Simulation summary

We ran r2SCAN meta-GGA on La₃Rh₂ (space group R3̄) and found that its mean Bader effective charge QB of La is 1.09 e and its mean Bader effective charge QB of Rh is -1.64 e. We ran r2SCAN meta-GGA on ThCrB₄ (space group Pbam) and found that its mean Bader effective charge QB of Th is 1.88 e, its mean Bader effective charge QB of Cr is 0.83 e and its mean Bader effective charge QB of B is -0.68 e.